DFT results

Q: What does r2SCAN+rVV10 give for InRhTe₂ (indium rhodium telluride) (P3̄m1)?
A: The density is 7.60 g cm⁻³, the decomposition energy ΔE_d (compound minus competing phases) is 139 meV per atom, the crystal binding energy relative to isolated atoms is 3.71 eV/atom and the DOS at the Fermi level is 0.27 per eV per atom.